DFT-PBEsol run on cubic Ir(650) surface (space group No. 225), stepped surface with (110) terraces, unreconstructed (remark: not checked against measurements) finished: work function = 5.02 eV [experimental value: Ir (phase not stated): work function 5.4 eV (value at 0 K, vacuum thermionic emission)]
DFT-PBEsol run on cubic Fe (space group No. 229), decohesion at a (100) layer of aluminum atoms substituting for iron, 1 Al per 4 primitive in-plane unit cells (planar density 3.22 × 10¹⁴ cm⁻²), electrically neutral cell, cleaved between layers initially 1.39 Å apart, Al on the relaxed fracture surface finished: work function (of the face with Al) = 4.04 eV
DFT-PBEsol run on hexagonal Co (space group No. 194), triangular cobalt adatom island (10 atoms) on the (0001)-oriented surface, non-reconstructed, single atomic layer continuing the substrate stacking, 6×6 surface unit cell, B-step terminated (triangular microfacets) finished: work function = 4.57 eV
r²SCAN+rVV10 on rescaled PBEsol geometries run on cubic Ni (space group No. 225), (11 -1 1) facet, stepped surface with (100) terraces, unreconstructed (remark: not checked against measurements) finished: work function = 4.92 eV
DFT-PBEsol run on cubic Rh (space group No. 225), (7 7 -1) facet, stepped surface with (110) terraces, unreconstructed (remark: not checked against measurements) finished: work function = 4.76 eV
DFT-r2SCAN run on tetragonal MoSi2 (space group No. 139), decohesion at a (001) layer of phosphorus atoms substituting for silicon, C11b structure with 2.44 P atoms per nm² (equivalently 1 per 4 2D primitive cells), neutral cell, separation between planes 1.33 Å apart, both faces terminated by Si, relaxed fracture surface with P on it finished: work function (of the face with P) = 4.61 eV
DFT-PBEsol run on cubic Pt (space group No. 225), (11 -1 1) facet, stepped surface with (100) terraces, unreconstructed (remark: not checked against measurements) finished: work function = 5.77 eV
RPBE run on Al(111) (biaxial strain ε = −1.5%) finished: work function = 4.03 eV